First-principles data

Formula  Symmetry  Theory  Atomic volume [Å^3/atom]
zinc-blende AlP  F-43m  SCAN  20.5